Computed values

Calculations on SiBr adsorbed on Si-terminated tetragonal WSi2(112) with rev-vdW-DF2 (remark: this method missed its lab check) yield a formation energy (against SiH4(g), HBr(g) and H2(g)) of -1.20 eV.